[PBEsol] Sn3Sr4O10 in #139: lowest optical phonon frequency at Γ (imaginary shown as negative) = 53.44 1/cm
[HSE06+D3] C4H6N4O3Se2 in #2, at 2 GPa: a-axis length = 5.277 Å, cell length b = 8.678 Å, c = 9.172 Å, calculated density = 2.680 g/cm^3, mean nearest-neighbor separation = 1.257 Å, d_min(O–first shell) = 1.236 Å